DFT results

RaIn2H6 [R3m, No. 160] by r2SCAN -> D_calc 4.096 g/cm^3, mean NN distance 1.944 angstrom, lattice parameter a 5.676 angstrom, cell parameter along the c axis 20.13 angstrom, average In-site bond length (3 nearest neighbors) 1.758 angstrom
CaPtWO6 [P312, No. 149] by r2SCAN -> D_calc 7.316 g/cm^3, mean NN distance 1.986 angstrom, lattice parameter a 5.203 angstrom, cell parameter along the c axis 4.987 angstrom, average Ca-site bond length (6 nearest neighbors) 2.380 angstrom
Pt3Si2 [Cmcm, No. 63] by r2SCAN -> D_calc 14.21 g/cm^3, mean NN distance 2.486 angstrom, lattice parameter a 3.267 angstrom, b 12.13 angstrom, cell parameter along the c axis 7.566 angstrom, mean Si–neighbor distance (7 nearest neighbors) 2.527 angstrom
HfZrTiTe6 [R3, No. 146] by r2SCAN+D3(BJ) -> D_calc 6.757 g/cm^3, mean NN distance 2.816 angstrom, lattice parameter a 6.781 angstrom, cell parameter along the c axis 20.05 angstrom, mean Te–neighbor distance (3 nearest neighbors) 2.850 angstrom
BaAgO2 [Cmmm] by r2SCAN (remark: doubtful) -> D_calc 6.511 g/cm^3
Co7Ge [Fm-3m, No. 225] by r2SCAN -> D_calc 9.012 g/cm^3, mean NN distance 2.509 angstrom, lattice parameter a 7.098 angstrom, average Co-site bond length (12 nearest neighbors) 2.509 angstrom
Ag2Ru5 [I4/mmm] by PBEsol -> D_calc 11.97 g/cm^3, mean NN distance 2.637 angstrom, lattice parameter a 2.694 angstrom, cell parameter along the c axis 27.57 angstrom, average distance from the Ru site to its first coordination shell 2.749 angstrom
SnSiS4 [I-4, No. 82] by r2SCAN -> D_calc 2.997 g/cm^3, mean NN distance 2.176 angstrom, mean Si–neighbor distance (4 nearest neighbors) 2.127 angstrom, mean Sn–neighbor distance (4 nearest neighbors) 2.422 angstrom
HfTeS4 [C2/m, No. 12] by HSE06+D3 -> D_calc 5.033 g/cm^3, mean NN distance 2.557 angstrom, lattice parameter a 13.58 angstrom, b 3.680 angstrom, cell parameter along the c axis 6.500 angstrom, lattice parameter β (conventional cell) 118.1 degrees
SrVNO2 [P4mm, No. 99] by r2SCAN -> D_calc 4.902 g/cm^3, mean NN distance 1.931 angstrom, lattice parameter a 3.731 angstrom, cell parameter along the c axis 4.491 angstrom, average V-site bond length (5 nearest neighbors) 1.860 angstrom
KAcPH [P4/nmm, No. 129] by HSE06 -> D_calc 5.365 g/cm^3, mean NN distance 2.836 angstrom, lattice parameter a 4.430 angstrom, cell parameter along the c axis 9.403 angstrom, average K-site bond length (4 nearest neighbors) 3.133 angstrom
Sr3Ca3GeS8 [R-3m, No. 166] by r2SCAN -> D_calc 3.043 g/cm^3, mean NN distance 2.701 angstrom, lattice parameter a 8.121 angstrom, cell parameter along the c axis 20.41 angstrom, average Ge-site bond length (6 nearest neighbors) 2.493 angstrom
MgPbPAs [I212121, No. 24] by r2SCAN -> D_calc 5.040 g/cm^3, mean NN distance 2.588 angstrom, lattice parameter a 6.008 angstrom, b 6.103 angstrom, cell parameter along the c axis 12.13 angstrom, average Pb-site bond length (4 nearest neighbors) 2.667 angstrom
magnesium tungsten oxide [I41/a, No. 88] by r2SCAN -> D_calc 6.896 g/cm^3, mean NN distance 1.864 angstrom, lattice parameter a 4.937 angstrom, cell parameter along the c axis 10.75 angstrom, average Mg-site bond length (8 nearest neighbors) 2.259 angstrom [measured: MgWO4 (P2/c): density 6.89 g/cm³]
BaPtH4 [Immm, No. 71] by r2SCAN (remark: doubtful) -> D_calc 6.567 g/cm^3
Re2MoS4SeTe [Cm, No. 8] by r2SCAN+D3(BJ) -> D_calc 7.617 g/cm^3, mean NN distance 2.408 angstrom, lattice parameter a 12.75 angstrom, b 3.148 angstrom, cell parameter along the c axis 10.07 angstrom, lattice parameter β (conventional cell) 119.9 degrees